compound, space group, case, functional, E_surf [J/m²]
CsCoCl3·2H2O, Pcca, "(001) surface, ending in 2 H over 2 Cl", r²SCAN+U, 0.15